gaseous Zn(NCO)2, name: bis(isocyanato)zinc
functional: B2GP-PLYP-D3(BJ)//ωB97X-D3(BJ)
remark: not checked against measurements; this method's vertical and adiabatic electronic energies are in an impossible order, so at least one is poor
IP_vert: 10.77 eV
AIE: 10.96 eV

gaseous PdCpH, name: (cyclopentadienyl)hydridopalladium
functional: CCSD(T)//ωB97X-D3(BJ)
remark: not checked against measurements
IP_vert: 7.69 eV
IE_ad (rearranged cation structure): 6.59 eV
electron affinity (vertical): 1.05 eV
electron affinity (adiabatic): 1.47 eV

gaseous InBr3(OMe2), name: tribromo(dimethyl ether)indium
functional: CCSD(T)//ωB97X-D3(BJ)
remark: not checked against measurements
IP_vert: 10.28 eV
AIE: 9.51 eV
electron affinity (vertical): 0.40 eV
adiabatic EA (anion relaxes to weakly associated fragments): 1.62 eV
VDE (anion optimizes to a loose complex of fragments): 3.49 eV

gaseous Ir(acac), name: (acetylacetonato)iridium
functional: CCSD(T)//ωB97X-D3(BJ)
remark: not checked against measurements
IP_vert: 7.04 eV
AIE: 7.02 eV

gaseous Si(NCO)4, name: tetrakis(isocyanato)silane
functional: r2SCAN-D4//ωB97X-D3(BJ)
remark: not checked against measurements; this method's vertical and adiabatic electronic energies are in an impossible order, so at least one is poor
IP_vert: 10.30 eV
AIE: 10.40 eV

gaseous SbCl2(NEt2), name: dichloro(diethylamido)antimony
functional: r2SCAN-D4//ωB97X-D3(BJ)
remark: not checked against measurements
IP_vert: 8.24 eV
electron affinity (adiabatic): 1.54 eV
anion vertical electron detachment energy (VEDE): 2.86 eV

gaseous TiCl4(thf), name: tetrachloro(tetrahydrofuran)titanium
functional: r2SCAN-D4//ωB97X-D3(BJ)
remark: not checked against measurements
IP_vert: 9.73 eV
AIE: 9.26 eV
electron affinity (vertical): 1.64 eV
electron affinity (adiabatic): 2.17 eV
anion vertical electron detachment energy (VEDE): 2.48 eV

gaseous V(NHMe)4, name: tetrakis(methylamido)vanadium
functional: B2GP-PLYP-D3(BJ)//ωB97X-D3(BJ)
remark: not checked against measurements
IP_vert: 6.21 eV
AIE: 5.53 eV
electron affinity (adiabatic): 0.14 eV